Computed values

Q: What does LDA give for InAsS (space group P21/m)?
A: The volume per atom is 20.6 Å3/atom.

Task: estimate the HSE06+D3(BJ) result for ZrAuCl₆ (space group P1̄, No. 2).
Answer: volume per atom 24.6 Å3/atom

Task: estimate the r²SCAN+rVV10 result for berndtite (tin disulfide) (space group P3̄m1, No. 164) (-1% uniaxial strain parallel to [11̄00]).
Answer: volume per atom 22.9 Å3/atom

Task: estimate the WC result for AuAgF6 (space group R-3) (remark: doubtful: it relaxed to a cell whose proportions differ from the given one's by over 8%).
Answer: volume per atom 13.8 Å3/atom

Q: What does HSE06 give for CaIr₂Al₃ (space group P4/mmm, No. 123)?
A: The volume per atom is 16.4 Å3/atom.

Task: estimate the PBEsol result for Ni2C (space group I4/mcm).
Answer: volume per atom 8.4 Å3/atom

Task: estimate the PBEsol result for CrW₂ (space group C2/m, No. 12).
Answer: volume per atom 14.3 Å3/atom

Q: What does SevenNet-l3i5 (machine-learned potential) give for Ta₂WVC₄ (space group Pmm2, No. 25)?
A: The volume per atom is 10.7 Å3/atom.

Task: estimate the HSE06 result for Ga₂C (space group P6₃/mmc, No. 194).
Answer: volume per atom 13.7 Å3/atom

Task: estimate the B3LYP+SOC result for arsenopyrite-type iridium pernitride (-1.5% uniaxial strain parallel to [100]).
Answer: volume per atom 9.3 Å3/atom

Q: What does r²SCAN+SOC give for Ti₄IrAg (space group P4/mmm, No. 123)?
A: The volume per atom is 16.3 Å3/atom.

Q: What does rVV10 give for α-nitrogen (space group Pa3̄, No. 205)?
A: The volume per atom is 19.7 Å3/atom.